DFT results

According to r2SCAN-L, orthorhombic ZnLuNO (space group Pmma) has a cell volume per atom of 14 Å^3/atom. According to rVV10, monoclinic HfTiS<sub>2</sub>Se<sub>2</sub> (space group P2/m) (remark: doubtful: the gap is so narrow that the bands may be crossed or inverted) has a theoretical energy gap of 0.0 eV. According to DFT (LDA), monoclinic In<sub>2</sub>Ga<sub>2</sub>BNP<sub>4</sub> (space group Cm) (remark: doubtful: it includes the strain energy of another functional's geometry) has a ΔH<sub>f</sub> of -0.2 eV per atom. At the mBEEF level, cubic barium oxide (space group F-43m) shows a cell volume per atom of 26 Å^3/atom.